First-principles data

When the reaction AlCl2* → AlCl* + Cl* (decomposition of an adsorbed fragment; the group's Cl moves to a surface Ge atom that is bonded to its site, and its Al atom bonds to a surface Ge atom that is two bonds from its site) at neighbouring atoms of two dimers in one row (Ge-AlCl2 and Ge-Cl) on otherwise clean Ge(001)-2×1 (2.56 nm² cell) is calculated with r2SCAN+rVV10 (remark: the surface rearranged as it relaxed), the TS distance between the Cl and Ge atoms that become bonded is 2.25 Å, the TS distance between the Al and Ge atoms that become bonded is 2.55 Å, the TS bond length of the Al–Cl bond that is cleaved is 3.31 Å and the lower bound on the TS imaginary frequency is 60 cm^-1.